* hydrogen abstraction from N₂H₄* by hfac* yielding NH₂NH* and Hhfac* on the (111) face of rhodium, Hhfac: hexafluoroacetylacetone (enol), hfac: hexafluoroacetylacetonate: rev-vdW-DF2 (remark: not checked against measurements) reaction energy for separately adsorbed reactants and products -0.34 eV
* a-Si₃N₄ surface at coverages of 4.3 nm⁻² for F and 4.3 nm⁻² for NH, reaction N-H* + RuO4 → N-RuO3(OH)*, slab cell with a surface area of 1.16 nm²: HSE06-D3(BJ)//r2SCAN+rVV10 (remark: not checked against measurements; a structure isn't fully relaxed; its edge-sharing tetrahedra may be unusually reactive; one patch of a glass that a learned potential made; the slab has a lower form) ΔEr for forming the adsorbed products from the non-interacting reactants 0.71 eV
* dissociation of adsorbed CCHCH₂CCCH₂CHC into adsorbed CCHCH₂CCCHCHC and H on Ir(211): RPBE//rev-vdW-DF2 (remark: not checked against measurements) reaction energy for separately adsorbed reactants and products -0.76 eV
* hydrogenated amorphous silicon carbide (SiC:H) with 42% H (modelled as Si40C44H60), reaction Si-Si + HF → Si-F + H-Si of one molecule with one Si-Si bond, mean over 3 typical bonds: r2SCAN on r2SCAN+rVV10 geometries (remark: the same calculation in r2SCAN+rVV10 missed its lab check on reaction energies; the glass is a bond-switching model; many such bonds gave no path; at some sites the attacked bond doesn't fully break) energy change on reaction, starting from the free gas and the gas-free glass (negative when favoured) -0.02 eV
* decomposition of surface-bound SiF₃N(CH₃)₂ to surface-bound N(CH₃)₂ and SiF₃ on silicon-terminated NbSi₂(101̄2): rev-vdW-DF2 (remark: not checked against measurements) reaction energy for separately adsorbed reactants and products -0.73 eV
* loss of CH₃* from Al(CH₃)* to leave Al* on the Cu(111) facet: optB88-vdW//rev-vdW-DF2 (remark: this method puts whole depositions too far uphill) reaction energy for separately adsorbed reactants and products 1.22 eV
* amorphous Ta2O5 with 4.7 OH per nm², reaction O-H* + Ru(acac)3 → O-Ru(acac)2* + Hacac (Ru(acac)3 = tris(acetylacetonato)ruthenium), 1.27 nm² cell: rev-vdW-DF2//r2SCAN+rVV10 (remark: not checked against measurements; one patch of a glass that a learned potential made; the slab has a lower form) ΔEr for forming the adsorbed products from the non-interacting reactants -1.28 eV, reaction energy from the separated reactants to the separated products 0.29 eV, product desorption energy 1.58 eV
* dissociation of CH₂CH* into C₂H₂* and H* on Si-terminated hexagonal MoSi₂(101̄1): RPBE//rev-vdW-DF2 (remark: not checked against measurements) reaction energy for separately adsorbed reactants and products -0.13 eV